First-principles data

- B2 PdAl in Pm-3m, -0.8% biaxial strain in the (001) plane: optB88-vdW density of states within about 0.2 eV of the Fermi level 0.321 states/eV per atom, mean Fermi velocity 10.48 10⁵ m/s
- Be2 S5 Zn3 in R3m, no. 160: PBEsol mean electron mass 0.42 m_e
- rock salt GaAs in Fm-3m, no. 225: LDA (VWN) density of states within about 0.2 eV of the Fermi level 0.549 states/eV per atom, mean Fermi velocity 9.476 10⁵ m/s
- Ba1 Ca3 Se4 in Imma, no. 74: PET-OMAD-S (machine-learned potential) shear modulus (Hill average) 27.87 GPa, Young's modulus (Hill average) 69.66 GPa, highest zone-centre vibration of the computed cell 213.9 cm⁻¹, energy relative to the P4/mmm order -4.929 meV/atom, Poisson's ratio (Hill average) 0.250, longitudinal speed of sound in a polycrystal 4.445 km/s
- Cl3 H4 N1 Sn1 in R3, no. 146: LAK volume 20 Å³/atom
- 4Hb-TaSe2, uniaxial strain ∥ [11-20]: -0.8%: rev-vdW-DF2 density of states within about 0.4 eV of the Fermi level 0.550 states/eV per atom, energy relative to the unstrained cell 0.517 meV/atom, uniaxial stress, positive in tension -1.062 GPa
- Cl1 H4 In1 Na2 O4 in P4/nmm, no. 129: G0W0+BSE binding energy of the lowest direct exciton 1.376 eV, energy of the lowest bright exciton 5.120 eV, refractive index at 589 nm with excitons 1.640
- As1 B3 In1 P3 in Cm, no. 8: PBEsol volume 15 Å³/atom
- O6 Sn1 Sr1 Zr2 in R3, no. 146, under an applied pressure of 16 GPa: r2SCAN hole mass (harmonic mean over directions) 2.107 m_e
- Cu7 Ni2 in Immm, no. 71: r²SCAN+rVV10 calculated band gap 0.0 eV
- Co5 Si1 in Cmmm, no. 65, same cell size and shape as Co5Ge: BEEF-vdW net moment 1.1 μB/atom
- C2H7ClN4O4S in P-1, no. 2: HISS calculated smallest direct gap 5.087 eV